Relaxed structures from a DFT study of an ordered monolayer of the phosphonic acid C18H39O3P (R-PO(OH)2 → RPO3H* + ½ H2, R = octadecyl) on bare Ag(111)

They can include metastable forms, forms that only their symmetry keeps from distorting, and reference structures, such as a clean host or a free molecule. Many lattices were held, and may come from another functional. Learned potentials proposed many of the starting structures, and made any amorphous part.

A slab (12 Ag, 18 C, 38 H, 3 O and 1 P atoms), relaxed in rev-vdW-DF2 with the first 6 atoms held:
72
Lattice="-4.3238 2.4964 0 0 -4.9927 0 0 0 54" pbc="T T F"
Ag 0 -3.328 1
Ag -1.441 -0.832 1
Ag -2.882 1.664 1
Ag -2.883 -1.664 3.354
Ag 0 -1.664 3.354
Ag -1.441 0.832 3.354
Ag -4.323 -2.489 5.733
Ag -1.43 -2.501 5.734
Ag -2.89 -0.001 5.74
Ag -1.421 -0.833 8.046
Ag -2.887 1.655 8.034
Ag -0.013 -3.319 8.12
O -2.657 -3.109 10.256
O -4.221 -1.036 10.399
O -1.692 -0.756 10.478
H -1.906 0.223 10.562
P -2.95 -1.732 10.847
C -2.855 -1.91 12.642
H -4.004 1.246 12.571
H -1.839 -2.301 12.829
H -2.91 -0.91 13.109
H -0.569 0.126 13.228
C -3.903 2.13 13.228
H -0.357 -2.638 14.623
H -2.532 1.199 14.609
C -3.526 1.688 14.644
H -3.397 -2.415 15.291
C -0.201 -1.766 15.288
H -1.189 -1.271 15.374
H -0.917 -4.084 16.64
H -3.09 -0.259 16.566
C -4.077 0.236 16.663
C -0.736 -3.227 17.318
H -3.911 1.103 17.332
H -1.718 -2.728 17.438
H -3.604 -1.753 18.547
C -0.26 -3.746 18.673
H -1.437 -0.568 18.653
H -0.07 -2.891 19.35
C -1.241 0.283 19.335
H -2.217 0.788 19.47
H -4.101 1.742 20.544
H -1.929 -2.066 20.655
C -0.754 -0.25 20.681
C -1.732 -1.219 21.34
H -0.559 -4.394 21.364
H -2.71 -0.715 21.479
H -0.267 -2.261 22.544
H -2.417 -3.573 22.657
C -1.244 -1.756 22.683
C -2.222 -2.725 23.342
H -1.046 -0.909 23.369
H -3.199 -2.222 23.481
H -0.753 -3.761 24.547
C -1.732 -3.261 24.686
H -2.898 -0.091 24.667
C -2.706 0.76 25.349
H -1.538 -2.412 25.371
H -3.685 1.261 25.486
H -1.237 -0.274 26.555
H -3.38 -1.587 26.711
C -2.212 0.235 26.695
C -3.187 -0.723 27.376
H -2.007 1.089 27.368
H -4.166 -0.219 27.503
H -1.726 -1.74 28.601
C -2.696 -1.225 28.734
H -3.895 1.947 28.792
C -3.685 -2.164 29.419
H -2.49 -0.359 29.389
H -0.323 -4.156 29.606
H -3.301 -2.523 30.387

A slab (28 Ag, 36 C, 76 H, 6 O and 2 P atoms), relaxed in rev-vdW-DF2 with the first 14 atoms held:
148
Lattice="-10.089 -2.4964 0 0 -4.9927 0 0 0 54" pbc="T T F"
Ag -7.206 -5.825 1
Ag -4.324 -5.825 1
Ag -8.648 -3.328 1
Ag -5.765 -3.328 1
Ag -2.882 -3.328 1
Ag 0 -3.328 1
Ag -1.441 -0.832 1
Ag -8.648 -6.657 3.354
Ag -7.206 -4.161 3.354
Ag -4.324 -4.161 3.354
Ag -1.441 -4.161 3.354
Ag -5.765 -1.664 3.354
Ag -2.883 -1.664 3.354
Ag 0 -1.664 3.354
Ag -5.8 -5.015 5.725
Ag -2.908 -4.993 5.721
Ag -7.235 -2.517 5.724
Ag -4.352 -2.508 5.713
Ag -1.458 -2.509 5.717
Ag -0.029 -0.017 5.738
Ag -8.671 -5.017 5.751
Ag -1.466 -0.806 8.043
Ag -7.208 -5.861 8.085
Ag -4.364 -5.839 8.069
Ag -8.67 -3.366 8.056
Ag -5.767 -3.364 8.072
Ag -2.943 -3.356 8.067
Ag -0.017 -3.345 8.08
O -2.512 -1.786 9.894
O -0.501 -3.359 10.255
O -8.641 -3.096 10.311
O -6.801 -6.246 10.39
H -6.49 -4.637 10.715
O -6.185 -3.669 10.709
P -7.349 -2.571 10.946
P -1.501 -2.405 10.902
H -10.033 -3.381 11.158
H -2.796 -4.198 11.611
O -0.743 -1.237 11.679
H -4.178 -1.992 11.95
C -2.457 -3.294 12.15
H -8.985 -5.755 12.347
C -7.635 -2.433 12.722
C -3.656 -2.547 12.751
H -1.755 -3.646 12.928
H -8.305 -3.268 12.983
C -8.271 -6.086 13.124
H -4.378 -3.304 13.109
H -7.476 -5.321 13.172
H -6.682 -2.595 13.251
H -2.613 -0.83 13.59
H -5.082 -5.361 13.669
C -3.328 -1.608 13.913
H -0.036 -1.863 14.21
H -9.837 -6.89 14.369
C -8.991 -6.183 14.47
C -4.597 -5.954 14.471
H -2.821 -2.179 14.716
H -5.319 -1.759 14.734
C -9.503 -4.841 14.989
H -8.312 -6.632 15.223
H -8.644 -4.165 15.162
H -6.103 -3.784 15.4
H -3.656 -4.279 15.487
C -4.394 -5.076 15.705
H -1.102 -3.117 16.101
H -1.27 -0.59 16.07
C -5.701 -4.447 16.192
H -6.459 -5.244 16.327
C -0.22 -2.47 16.28
H -3.955 -5.688 16.517
C -0.682 -1.127 16.84
H -9.705 -5.493 17.045
H -9.888 -2.987 17.043
H -7.156 -2.235 17.145
H -4.771 -2.9 17.393
C -5.57 -3.662 17.496
H -7.689 -3.721 17.939
C -6.869 -2.976 17.918
H -2.422 -1.861 17.895
H -2.464 -4.313 17.955
C -1.516 -1.26 18.112
H -5.236 -4.347 18.301
C -1.933 -4.914 18.717
H -8.198 -5.691 18.867
H -0.95 -1.84 18.866
H -1.028 -4.331 18.978
C -6.787 -2.281 19.277
H -5.915 -1.596 19.288
H -8.932 -7.148 19.546
C -8.048 -6.484 19.626
H -3.739 -5.612 19.676
H -3.68 -3.081 19.853
C -2.816 -5.063 19.952
H -6.59 -3.036 20.064
H -9.273 -4.153 20.549
C -3.194 -3.735 20.601
H -2.303 -0.709 20.696
H -2.272 -3.203 20.909
C -8.019 -5.85 21.017
H -7.096 -5.246 21.126
H -0.071 -3.059 21.156
C -9.233 -4.965 21.301
H -5.047 -4.396 21.495
H -7.951 -6.647 21.785
C -4.11 -3.896 21.811
H -4.937 -1.896 21.784
H -0.348 -0.125 22.216
H -3.637 -4.581 22.539
C -4.451 -2.58 22.504
C -9.233 -4.356 22.703
H -3.513 -2.075 22.813
H -1.275 -1.496 22.839
H -8.292 -3.793 22.854
C -0.33 -0.934 22.974
H -6.273 -3.292 23.419
H -9.224 -5.169 23.456
H -6.287 -5.81 23.725
C -5.348 -2.766 23.724
H -1.552 -3.599 23.924
H -4.848 -3.441 24.444
C -5.723 -1.463 24.426
C -0.299 -0.319 24.373
H -9.448 -7.234 24.495
H -2.428 -4.981 24.593
H -4.804 -5.893 24.68
C -1.488 -4.403 24.685
H -0.256 -1.13 25.126
H -7.404 -2.348 25.457
H -7.703 -4.855 25.59
H -2.739 -2.096 25.664
C -6.548 -1.687 25.693
C -1.41 -3.778 26.079
H -0.478 -3.188 26.154
C -7.073 -5.393 26.327
H -3.541 -3.481 26.438
C -2.609 -2.893 26.416
H -5.938 -2.241 26.433
H -6.227 -4.715 26.55
H -1.319 -4.584 26.832
H -8.683 -6.367 27.384
H -9.149 -3.869 27.448
H -2.493 -2.411 27.4
C -7.882 -5.638 27.601
C -8.49 -4.364 28.182
H -7.233 -6.119 28.356
H -7.707 -3.64 28.459
H -9.09 -4.571 29.082

A slab (16 Ag, 18 C, 38 H, 3 O and 1 P atoms), relaxed in rev-vdW-DF2 with the first 8 atoms held:
76
Lattice="-5.7651 0 0 0 -4.9927 0 0 0 54" pbc="T T F"
Ag -2.882 -3.328 1
Ag 0 -3.328 1
Ag -4.324 -0.832 1
Ag -1.441 -0.832 1
Ag -4.324 -4.161 3.354
Ag -1.441 -4.161 3.354
Ag -2.883 -1.664 3.354
Ag 0 -1.664 3.354
Ag -5.758 -4.983 5.718
Ag -2.881 -4.976 5.732
Ag -4.33 -2.485 5.725
Ag -1.442 -2.468 5.729
Ag -5.755 -3.282 8.016
Ag -2.879 -3.311 8.066
Ag -4.272 -0.833 8.066
Ag -1.429 -0.817 8.086
O -0.715 -4.278 9.995
O -4.615 -1.047 10.377
H -4.469 -2.664 10.838
P -5.318 -4.768 10.875
O -4.201 -3.628 10.997
H -1.145 -1.951 11.904
H -2.249 -0.602 12.169
C -0.17 -0.102 12.54
C -1.345 -1.092 12.573
H -0.45 -4.132 13.002
H -5.077 -0.494 13.115
H -2.66 -3.398 13.416
H -3.706 -2.052 13.852
C -1.589 -1.6 13.996
C -2.766 -2.565 14.138
H -0.668 -2.103 14.355
H -1.736 -0.738 14.676
H -3.967 -4.918 15.028
H -5.012 -3.57 15.486
C -2.895 -3.116 15.559
C -4.064 -4.082 15.747
H -1.951 -3.631 15.832
H -2.992 -2.276 16.274
H -5.269 -1.437 16.607
H -0.525 -0.086 17.105
C -4.169 -4.649 17.162
C -5.346 -0.615 17.345
H -3.226 -0.182 17.414
H -4.252 -3.818 17.889
H -0.79 -2.973 18.186
H -1.799 -1.622 18.706
C -5.44 -1.204 18.751
C -0.856 -2.158 18.933
H -4.498 -1.738 18.987
H -5.511 -0.384 19.492
H -2.067 -4.521 19.77
H -3.067 -3.167 20.304
C -0.941 -2.759 20.335
C -2.124 -3.708 20.521
H -5.764 -3.298 20.558
H -1.002 -1.943 21.082
H -3.335 -1.081 21.369
H -4.327 -4.715 21.904
C -2.201 -4.313 21.922
H -1.259 -4.856 22.135
C -3.386 -0.266 22.117
H -2.252 -3.499 22.67
H -4.599 -2.625 22.983
H -5.585 -1.258 23.507
C -3.457 -0.866 23.521
C -4.646 -1.804 23.725
H -2.517 -1.413 23.73
H -3.501 -0.049 24.267
H -0.143 -4.149 24.593
C -4.724 -2.395 25.133
H -1.106 -2.776 25.181
C -0.159 -3.323 25.323
H -3.788 -2.945 25.347
H -4.768 -1.572 25.87
H -0.177 -3.766 26.332
